Computed values

formula, system, method, remark, result
InGaZnO₄ (space group R3m) doped with 3.1×10²¹ cm⁻³ Ca on 25% of the Zn sites, "crystal with Ga and Zn in separate layers, periodic array of neutral dopants, at the undoped r2SCAN lattice, no spin-orbit coupling", TASK on r2SCAN geometries, not checked against measurements, "v_doped/v_undoped (conduction band velocity, supercell folding corrected, at the filling level for one electron per dopant) 1; Bloch character of the unfolded conduction band at the filling level for one electron per dopant atom 94 %; relative Ca weight in conduction-band states at the one-electron-per-dopant filling level 0.4 %; contribution of the replaced host atom to the conduction band before doping, at the Fermi level for one electron per dopant 1.9 %"
the aqueous half-reaction [Cu(C4H5NO4)(H2O)3] + e⁻ ⇌ [Cu(C4H5NO4)(H2O)]⁻ + 2 H2O, "ligand, in any protonation state: iminodiacetate", LC-ωPBE-D3(BJ)/SMD//B3LYP-D4 with no outer waters and a literature proton hydration energy, the same calculation in ωB97M-V/SMD missed its lab check; the method's mean absolute error on like measurements is 0.44 V, E°_red (vs. SHE) -0.19 V
formation of AlH* and N(CH₃)₃* from AlH(N(CH₃)₃)* on the RuAl(100) surface terminated by Al atoms, -, rev-vdW-DF2, this method puts whole depositions too far uphill, "reaction energy relative to isolated adsorbed species, without coadsorbate interactions -0.34 eV"
surface reaction CCHCCHCHCC_ads → CCHCHCCHC_ads + C_ads over Ru(0001), -, r2SCAN+rVV10//rev-vdW-DF2, the same calculation in rev-vdW-DF2 missed its lab check, activation energy (Ea) relative to the adsorbed reactant state 1.15 eV
amorphous In-Ga-Zn oxide (In:Ga:Zn = 1:3:2), "In atom (neighbours O at 2.08, 2.09, 2.10, 2.18 and 2.31 Å; nearest metal Ga at 3.04 Å; 2.56 Å from the defect) at an O vacancy (charge +1; the missing O was bonded to 1 In, 1 Ga and 1 Zn; nearest metals Zn at 1.7 Å, Ga at 1.9 Å, In at 2.6 Å, Ga at 3.0 Å and Ga at 3.0 Å)", HSE06 on r2SCAN geometries, a learned potential made the glass; this form is never the stable one in HSE06, atomic s spin population ρs in the PAW sphere 0.002 electrons; p contribution to the atom's net spin in its projector augmented-wave (PAW) sphere 0.001 electrons; l = 2 spin population in the atom's PAW augmentation sphere 0.000 electrons
HF-mediated hydrolytic cleavage of the Si–F bond of Si(OH)₂F-F in water, "3 further explicit waters, etchant at 1 mol/L, associative path", ωB97M-V/SMD//B3LYP-D4, this method missed its lab check, "ΔG‡ at 25 °C (maximum rise in G from the reactants or any prior minimum) 57.2 kJ/mol; log10 of the pseudo-first-order Eyring rate constant per bond in s⁻¹ at 25 °C and 1 mol/L etchant 2.8; log_10 of the second-order transition-state theory rate constant per bond in M⁻¹ s⁻¹ (25 °C, dilute limit) 2.8"
O substituting for one Ti atom at a depth of 5.1 Å in Si/Ti-terminated TiSi(210), "axes b < c < a, O relaxes off the site", rev-vdW-DF2, this method missed its lab check on pure metals, "energy to replace one titanium atom with oxygen, using gaseous H₂O minus H₂ as the source and solid titanium as the sink 3.15 eV"
Hf₀.₅Zr₀.₅O₂:Ba (3.12 cat%) in the monoclinic P21/c phase with compensating V_O on 1.56% of sites, "clamped to the polar phase's (001) plane at +3% biaxial strain, in its own lowest orientation, one quasi-random Zr16Hf15BaO63 cell", r2SCAN+rVV10, -, mean Bader net atomic charge on barium 1.54 e; mean Bader net atomic charge on hafnium 2.72 e; mean Bader net atomic charge on zirconium 2.68 e; mean Bader net atomic charge on oxygen -1.35 e
bare W(110), "phenol adsorbed, 1.13 nm² cell", optB88-vdW//r2SCAN+rVV10, not checked against measurements, "molecular adsorption energy, E(surface + molecule) − E(surface) − E(molecule) -2.39 eV"
the gas-phase ion-pair formation e⁻ + RhBr(CO) → Rh(CO)⁺ + Br⁻ + e⁻, -, B2GP-PLYP-D3(BJ)//ωB97X-D3(BJ), not checked against measurements, thermochemical threshold at 0 K 7.39 eV
otherwise H-covered Si(001)-2×1, "band of the Ge-Si stretch of SiH3 bonded to Ge (mixed with the motion of the slab's own bonds; one mode per cell) at the reacting site after the step SiH4(g) → SiH3* + H* (at the two atoms of one dimer (bare Si and bare Ge)), 2.4 nm² cell", rev-vdW-DF2, the product may have lower forms, ⟨d⟩ of the stretching bonds 2.388 Å
C-type Y₂O₃, "native oxygen interstitial (Oᵢ), charge +1, spin 1/2, about C1 symmetry, nucleus: Y with 7 O at 2.18 to 2.33 Å, 2.31 Å from the atom with the most spin", r2SCAN on HSE06 geometries, the isotropic part lacks core polarization, ⁸⁹Y isotropic hyperfine coupling constant 2.58 MHz; A_dip(⁸⁹Y) (A∥ = A_iso + 2A_dip) 0.09 MHz
baddeleyite-type HfO₂, "hafnium-site aluminum (Al_Hf), charge 0, spin 1/2, about C1 symmetry, nucleus: O with 1 Al at 2.10 Å and 2 Hf at 2.29 Å, with the most spin", HSE06, "a lower, rearranged state exists", l = 1 component of the spin population in the atom's PAW sphere 0.693 electrons
the gas-phase reaction Si(OH)(OtBu)3 + H2O → Si(OH)2(OtBu)2 + tBuOH, -, transition-state theory on r2SCAN-D4//PBE0-D3(BJ), not checked against measurements; the barrier from the reactants' complex may be much higher, log10 of the pseudo-first-order rate constant in s⁻¹ at 100 Pa of co-reactant and 200 °C -10.0; log10 of the pseudo-first-order rate constant in s⁻¹ at 100 Pa of co-reactant and 300 °C -8.0; log10 of the pseudo-first-order rate constant in s⁻¹ at 100 Pa of co-reactant and 400 °C -6.6
"SiH2(NHtBu)2 adsorbed on hydroxylated anatase TiO2(001), with 4.7 terminal OH per nm²", "coverage 0.39 per nm², intact", rev-vdW-DF2//r2SCAN+rVV10, "not checked against measurements; the real surface's reconstruction is left out; at best metastable, as a reacted form is lower in r2SCAN+rVV10", adsorption energy (negative if bound) -0.80 eV
Hf-doped wurtzite GaN with Hf on 12.5% of cation sites and charge-compensating vacancies on 4.17% of cation sites, "stress-free, one quasi-random Ga40Hf6N48 cell, uniform polarization reversal through the layered hexagonal structure", PBEsol, the same calculation in r2SCAN+rVV10 missed its lab check; real films switch at far lower fields, "theoretical intrinsic coercivity from the steepest slope of the polarization-reversal path, forward 25.6 MV/cm; theoretical intrinsic coercivity from the steepest slope of the polarization-reversal path, backward 26.1 MV/cm"
wurtzite-type GaN with scandium substituted on 12.5% of the cation sites, "stress-free, one quasi-random Ga42Sc6N48 cell", PBEsol, -, a-axis lattice parameter 3.223 Å; unit-cell dimension along the c axis 5.202 Å
neutral Tc atom interacting with a neutral Rh atom in vacuum, "lowest electronic state found, relative to the separate atoms", scalar-relativistic Hartree-Fock, not checked against measurements, V(r = 0.7 Å) 937.3 eV; V(r = 0.8 Å) 544.2 eV; V(r = 0.9 Å) 318.1 eV; V(r = 1 Å) 190.1 eV; V(r = 1.1 Å) 116.0 eV; V(r = 1.2 Å) 71.35 eV
the gas-phase reaction SiI3N(C(CH3)(NCH(CH3)2))(CH(CH3)2) → CH3CH(CH3)NC(CH3)NC(CH3)CH3 + SiHI3, -, r2SCAN-D4//PBE0-D3(BJ), the same calculation in ωB97M-V missed its lab check on main-group barriers, "ΔH‡(298 K), single step 181.5 kJ/mol"
"methylated a-SiO₂ slab modeling SiOCH, bearing 2.8 Si-CH₃ groups and 1.4 OH groups per nm²", "reaction O-H* + Ru(tmm)(CO)3 → O-Ru(CO)3(tmm·H)* (Ru(tmm)(CO)3 = tricarbonyl(trimethylenemethane)ruthenium) at a full inhibitor layer of methanesulfonic acid (bound by MeSO3H + OH* → CH3SO3* + H2O; 0.7 per nm²), 1.45 nm² cell, gas at 10 Pa", transition-state theory on ωB97M-V//r2SCAN+rVV10, "not checked against measurements; one patch of a glass that a learned potential made; the product can fall back, so it assumes a further step that takes 1 s; the slab may have a lower form; with estimated vibrations", "log10 of the net turnover frequency in s⁻¹ at 150 °C, neglecting competing reactions -26.3; log10 of the net turnover frequency in s⁻¹ at 250 °C, neglecting competing reactions -22.7; log10 of the net turnover frequency in s⁻¹ at 350 °C, neglecting competing reactions -21.3"
antipolar orthorhombic Pbca ZrO₂ with a calcium cation fraction of 3.12% and a compensating oxygen-vacancy concentration of 1.56% of O sites, "clamped to the polar phase's (001) plane at +1% biaxial strain, in its own lowest orientation, one quasi-random Zr31CaO63 cell", LDA, not checked against measurements, total energy difference with respect to the Pca2_1 ferroelectric film -16.1 meV per formula unit
clean Co(0001) single-crystal surface, "ordered monolayer of the phosphonic acid C11H23O3P (R-PO(OH)2 → RPO3H* + ½ H2, R = undec-10-enyl), 4.76 molecules per nm², 1 per cell", BEEF-vdW on rev-vdW-DF2 geometries, not checked against measurements, "average reaction energy per adsorbate (uncoated surface and gas as reference, negative = favourable) -1.96 eV; substrate workfunction (WF) before SAM deposition 5.14 eV"
"CH₃Cl* -> CH₃* + Cl* on PtSi(011) with Si termination, in the b < a < c setting", -, harmonic transition-state theory on RPBE//rev-vdW-DF2, "the reactant is unbound in this method, so this means little", "log10(k1/s⁻¹), forward step, T = 200 °C 6.3; log10(k1/s⁻¹), forward step, T = 300 °C 7.4; log10(k1/s⁻¹), forward step, T = 400 °C 8.1"
Ti on W's site beside O on Se's site in free-standing monolayer 2H-WSe2, -, HSE06, -, stable defect charge q (EF = midgap) -1 e; highest thermodynamically stable charge state 0.00 e; lower end of the range of stable charges -2 e